At the DFT (r2SCAN) level, wurtzite AlN with 8.33% Ca and 4.17% Ta on the cation sublattice (stress-free, one quasi-random Al42Ca4Ta2N48 cell) shows a longitudinal sound speed along c at open circuit of 9.53 km/s.
At the r2SCAN on r2SCAN+rVV10 geometries level, a surface Al atom (bonded to 4 O, and to Br of the adsorbate; 1.4 Å below the adsorbate-free surface's top heavy atom) beside reacted SiBr4 (split into Br3HOSi (with OH from the slab, with no bond to the surface) and Br (on Al)) on OH-terminated amorphous Al₂O₃ (7.2 OH nm⁻²) (coverage 0.90 per nm²) (remark: one small patch, and a learned potential made the glass; the surface is metastable, as it has a lower form; other products may be lower) shows a Bader charge of Al (ground state) of 2.46 e and a Bader charge of Al (with the core hole, counting its charge) of 2.76 e.